Computed values

| Compound | Symmetry | Case | Method | Remark | Result |
|---|---|---|---|---|---|
| (-111)-oriented monoclinic HfO2 after surface hydroxylation (2.3 × 10¹⁴ terminal and 2.3 × 10¹⁴ bridging OH groups/cm²) | - | N atom (in C10H24N3W; bonded to C and W, and to Hf of the surface) of the adsorbed product of the step O-H* + W(NtBu)2(NMe2)2 → O-W(NtBu)2(NMe2)* + HNMe2, surface coverage 0.76 nm⁻² | HSE06 ΔSCF on r2SCAN+rVV10 geometries | not checked against measurements; the product may have lower forms | core-level N 1s binding-energy shift (relative to N bonded to C and W in gaseous W(NtBu)2(NMe2)2) -0.17 eV |
| non-crystalline In-Zn oxide of metal composition In:Zn = 2:1 | - | Zn atom (bonded to 4 O at 1.96 to 2.09 Å), quenched, defect-free, sample ID 6 | r²SCAN | such values missed their lab check; a learned potential made the glass; the sign means little, as η is near 1 | ⁶⁷Zn quadrupolar coupling constant C_Q -12.7 MHz; ηQ 1 |
| Al(N(CH3)2)Cl* → AlCl* + N(CH3)2* on the Al-terminated Ni2Al3(10-11) surface | - | - | rev-vdW-DF2 | this method missed its lab check | transition-state energy relative to the adsorbed reactant 0.81 eV |
| beta-gallium oxide | - | Rh-on-Ga substitution, charge +1, spin 1/2, on the Ga site with 6 O at a mean 2.00 Å, about Cs symmetry, nucleus: O with 3 Ga at 1.90 to 2.13 Å and 1 Rh at 1.98 Å, 1.98 Å from the atom with the most spin | HSE06 | - | ¹⁷O principal hyperfine coupling constant (smallest in magnitude) 2.42 MHz; intermediate-magnitude principal value of the ¹⁷O hyperfine tensor 5.83 MHz; ¹⁷O A-tensor eigenvalue of largest magnitude -12.1 MHz; core-polarization contribution to the ¹⁷O isotropic hyperfine coupling constant 2.07 MHz |
| zinc-blende SiGe | - | Cu-on-Si substitution, an ordered alloy, charge -3, atom: Si with 4 Ge at 2.39 to 2.41 Å, 3.9 Å from the defect | PBEsol ΔSCF on r2SCAN geometries | such values missed their lab check; one k-point can split like atoms by about 0.3 eV; the frozen core may make Si's shifts 10 to 20% too large | change in silicon 2p binding energy from its perfect-crystal value -0.83 eV |
| Mo3Si (trimolybdenum silicide) | Pm-3n | freestanding 0.64-nm-diameter nanowire oriented along the [110] direction, modeled as a periodic Mo11Si4 cell of 15 atoms | r²SCAN | magnetic here, unlike the bulk, perhaps spuriously; functionals differ widely on its moments; its moments gain little, and may vanish with more k-points | DOS at EF 0.472 states/(eV atom) |
| fluorinated (-111) surface of monoclinic ZrO2 with 18.0 F atoms per nm² | - | reaction ZrH2* + 2 F* → Zr vacancy + ZrH2F2(g) at a top Zr atom (originally bonded to 6 F; already out on the surface, 6.4 Å from its lattice site), surface: rebuilt, cell area: 1.33 nm² | ωB97M-V//r2SCAN+rVV10 | not checked against measurements; includes a rearrangement of the surface; the surface has many rebuilt forms, and lower ones may exist; the surface is metastable, as it has a lower form | desorption energy of the volatile etch product 2.98 eV |
| aqueous etch step in which acetic acid breaks the Ta-O bond of the Ta2O5 model cluster TaO(OH)2-OTaO(OH)2 | - | 3 added explicit waters, c(etchant) = 1 mol/L, via initial addition of the new group to the metal | ωB97M-V/SMD//B3LYP-D4 | this method missed its lab check; the metal has fewer neighbors than in many solids, so may react far more easily than its film; the metal may hold too few waters; ωB97M-V's barriers on metals are below measured ones; forms with a further bridge, which can be much lower, were left out | contribution of the gas-phase electronic energy to Δ‡G at T = 25 °C 34.2 kJ/mol; implicit-solvent correction to the activation free energy at 25 °C 16.4 kJ/mol; ΔZPVE term in ΔG‡ (25 °C) 1.2 kJ/mol; ΔH_therm contribution to ΔG‡(25 °C) -2.5 kJ/mol; -TΔS term in the Gibbs free energy barrier at 25 °C 4.1 kJ/mol |